Simulation summary

PBEsol run on rhombohedral GaN (gallium mononitride) (space group R-3m), (11-20) surface, 9.4 Å thick film finished: surface energy γ = 1.69 J/m2
PBEsol run on GaSb (gallium(III) antimonide), (10-10)-cut slab, around 11 angstroms thick, outermost antimony swapped out for arsenic finished: ionisation energy = 4.79 eV
r2SCAN+D3(BJ) run on (11-20) hexagonal Ag2Ba2BiP surface (space group P-6m2), 4.7 Å thick film (remark: doubtful: it includes the strain energy of another functional's geometry) finished: surface energy γ = 0.75 J/m2
PBEsol run on (100) orthorhombic Ge2PtZr surface (space group Pmn21), 4.1 Å thick film finished: surface energy γ = 1.30 J/m2
PBE run on SrAg2Hg (space group Cmcm), (001) surface, 3.8 Å film finished: density of states within about 0.2 eV of the Fermi energy = 0.515 states/eV per atom
PBE run on cubic Mn (elemental manganese) (space group Fm-3m), (110) surface, 8.7 Å thick film (remark: doubtful) finished: surface energy γ = 2.97 J/m2
EAM (force field) run on MoAg (space group P21/m), (010) surface, 8.2 Å film (remark: doubtful) finished: surface energy γ = 1.54 J/m2
PBEsol run on (110) CsCl-type nickel monoaluminide surface, 10.1 Å thick film finished: average nearest-neighbor distance = 2.442 angstrom, film thickness t from the outermost nuclear positions = 8.262 angstrom, closest atom–atom distance = 2.392 angstrom